compound & case & theory & remark & result \\
\hline
cluster of 3 Ni atoms on TiN(111) where the next N layer is replaced in full by O & energetically preferred 3D or upright adsorption geometry & r²SCAN+rVV10 & an idealized termination & shortest intracluster Ni–Ni distance 2.19 Å; shortest distance to a surface O atom 1.87 Å; cluster net charge from Bader analysis 0.98 e; total Hirshfeld spin moment of the cluster 3.2 Bohr magnetons; E_adh, frozen free-cluster reference (positive = bound) 3.73 eV \\
4-atom Ni cluster on α-cristobalite SiO2(101) with 4.9 F per 100 Å² & most stable flat-lying geometry & r²SCAN+rVV10 & - & shortest intracluster Ni–Ni distance 2.19 Å; shortest distance to a surface F atom 1.96 Å; cluster net charge from Bader analysis 0.54 e; total Hirshfeld spin moment of the cluster 2.0 Bohr magnetons; E_adh, frozen free-cluster reference (positive = bound) 1.24 eV \\